DFT results

- hafnium oxide [Pca21, orthorhombic], Zr–Y defect pair (Zr_Hf–Y_Hf), charge 0, spin 1/2, about C1 symmetry, nucleus: Hf with 7 O at 2.02 to 2.22 Å, 2.2 Å from the atom with the most spin: r²SCAN on HSE06 geometries (remark: the electron may be partly the host's own; the isotropic part lacks core polarization) A_iso(¹⁷⁷Hf) -20.6 MHz, ¹⁷⁷Hf dipolar HFC A_dip (A∥ = A_iso + 2A_dip) -0.63 MHz